Calculated properties

RuV5 [Cmmm] ((100)-plane biaxial strain: +0.75%) was studied in HSE, where its mean density of states in a window of roughly ±0.2 eV centred on EF equals 0.694 states/eV per atom, its strain energy equals 1.154 meV per atom and its mean in-plane stress σ∥ (positive = tensile) equals 1.696 GPa.

CsAgMgTe2 [I-4m2] (+3% uniaxial strain along [100], other dimensions held) was studied in r²SCAN, where its softest optical mode frequency at q = 0 (negative if unstable) equals 39.72 cm-1, its average ε∞ equals 5.302 and its n∞ (orientational average) equals 2.303.

Se2Sn [I-42d] was studied in r²SCAN, where its a equals 6.093 Å, its c equals 10.50 Å, its ρ equals 4.713 g/cm³, its average nearest-neighbor distance ⟨dNN⟩ equals 2.548 Å and its average distance d_avg from Se to the 2 nearest atoms equals 2.548 Å. In experiments on Se2Sn (trigonal, P-3m1), the density is 6.01 g/cm³.

Within r²SCAN, Bi2O2S [Pnnm] (16 GPa) is found to have a max. Γ phonon freq. (computed cell) of 599.4 cm-1.

Within GGA-PBEsol, CdSeTe2Zn2 [P2] is found to have a theoretical bandgap of 0.18 eV.

LaHS2 [P21/m] (-1% uniaxial strain along [100]) was studied in HSE, where its volume per atom equals 22.3 Å^3/atom.

ordered In0.5Al0.5P [P-4m2] was studied in PET-OMAD-S (machine-learned potential), where its volume per atom equals 22.8 Å^3/atom.

Within MACE-MPA-0+D3(BJ) (machine-learned potential), O6RuSrTe [P312] (-2.4% [0001] uniaxial strain, lateral dimensions fixed) (remark: without LO-TO splitting) is found to have an ω_max(Γ) of 614 cm-1.

Within r²SCAN, CuNbZn [P-6m2] is found to have a bulk resistivity × MFP, basal plane of 20.41 10⁻¹⁶ Ω m² and a ρλ along the c-axis of 5.424 10⁻¹⁶ Ω m².

BaBr2CaF2 [P4mm] was studied in PET-MAD-S 1.6 (machine-learned potential), where its elastic modulus C44 equals 21.75 GPa, its ν_VRH equals 0.281, its aggregate compressional wave velocity VP equals 3.724 km s⁻¹, its S-wave velocity of the polycrystalline material equals 2.054 km s⁻¹ and its ΘD (elastic) equals 241.4 K.

Within r²SCAN, W4VRu [P4/mmm] is found to have a ρ of 16.23 g/cm³, an average nearest-neighbor distance ⟨dNN⟩ of 2.690 Å, an a of 3.111 Å, a c of 9.380 Å and a mean distance d_avg of the 14 nearest atoms from the W site of 2.876 Å.

Within rSCAN, PdW3 [Pm-3n] is found to have a mean density of states in a window of roughly ±0.2 eV centred on EF of 0.910 states/eV per atom.

Within MS2, CaCu2NSi2 [I4/mmm] is found to have a mean density of states in a window of roughly ±0.2 eV centred on EF of 0.264 states/eV per atom.

Ag4Cd2S7SeSi2 [Pm] was studied in sX-LDA (remark: doubtful: it includes the strain energy of another functional's geometry), where its mixing enthalpy with respect to Pmn21 Ag2CdSiS4 and Pmn21 Ag2CdSiSe4 equals 4.354 meV per atom.

Within GGA-PBEsol, MgSn5 [P-62m] is found to have a volume per atom of 25.3 Å^3/atom.

AuTa2 [I4/mcm] (with the lattice vectors of Zr2Au) was studied in GGA-PBEsol, where its ρλ along the c-axis equals 11.12 10⁻¹⁶ Ω m².

Within GGA-PBEsol, Hf2PtNi [Amm2] is found to have a mean density of states in a window of roughly ±0.2 eV centred on EF of 0.596 states/eV per atom, an average Fermi velocity of 3.585 10⁵ m/s, a modulus of rigidity (Hill average) of 51.11 GPa, an isotropic Young's modulus in the Voigt–Reuss–Hill (VRH) scheme of 140.0 GPa, a polarization-averaged intraband plasma energy of 3.923 eV and a directionally averaged resistivity–mean free path product of 14.59 10⁻¹⁶ Ω m².

Within GW (G0W0@r2SCAN), BaMg2O3 [Immm] (4 GPa) is found to have a theoretical lowest direct bandgap of 5.538 eV.

RbCdClBr2 [P21/m] (-0.75% biaxial strain in the (001) plane) was studied in r²SCAN, where its strain energy equals 0.266 meV per atom and its mean in-plane stress σ∥ (positive = tensile) equals -0.181 GPa.

Within r²SCAN, AuCuAl2Te4 [I-42m] (remark: without LO-TO splitting) is found to have an ω_max(Γ) of 336 cm-1.

Within AM05, AlRu2Si2 [P-3m1] is found to have a mean density of states in a window of roughly ±0.2 eV centred on EF of 0.601 states/eV per atom.

Within PET-OMAD-S+D3(BJ) (machine-learned potential), Al2GaInSb4 [P-4m2] is found to have a softest optical mode frequency at q = 0 (negative if unstable) of 39.44 cm-1, a κl,avg (300 K) of 11.36 W/m·K, an in-plane (⊥ c) lattice thermal conductivity at 300 K of 12.66 W/m·K, a c-axis κ_lat at 300 K of 8.754 W/m·K and a κl,avg (300 K, no isotope scattering) of 11.46 W/m·K.

C2InKO6 [R-3] ((0001)-plane biaxial strain: -0.8%) was studied in PET-MAD-S 1.6 (machine-learned potential), where its strain energy equals 0.574 meV per atom and its mean in-plane stress σ∥ (positive = tensile) equals -0.884 GPa.

MgSSe4Zn4 [R3m] (4.5 GPa) was studied in DD-PBE0, where its theoretical bandgap equals 2.92 eV.